First-principles data

r²SCAN run on ZrTi7N8 [Fm-3m], dilute I solute finished: enthalpy of solution of I substituting for N = 6.76 eV, heat of solution of iodine on the nitrogen sublattice at the solubility limit = 7.94 eV, change in supercell volume on replacing one nitrogen atom with iodine = 22.8 Å³